First-principles data

According to DFT-PBEsol, Fe on the Si site in zinc-blende GeSi (space group F-43m) (ordered model, charge -2, 4 unpaired electrons) (remark: its small supercell probably lowers the symmetry; sensitive to a small gap between the defect's levels) has a stretching force constant between Fe and Ge (the 4 nearest Ge) of 7.7 eV/Å².